First-principles data

Formula & Method & Remark & Activation barrier from the adsorbed reactant [eV] \\
\hline
BHF* dissociation to BF* + H* at the (110) surface of tungsten & optB88-vdW//rev-vdW-DF2 & the same calculation in rev-vdW-DF2 missed its lab check & 0.13 \\